Calculated properties

(201)-oriented AcI3 surface (P21/m, No. 11) / r2SCAN+rVV10 / γ_surf: 0.18 J/m^2
K14Zn3As6O (R-3), (10-11) surface / r2SCAN+rVV10 / γ_surf: 0.30 J/m^2
(121)-oriented Ni3B surface (Pnma, No. 62), NSP calculation / r2SCAN+rVV10 / γ_surf: 2.97 J/m^2
PdMo13S26 (R3), (0001) surface / r2SCAN+rVV10 / γ_surf: 0.24 J/m^2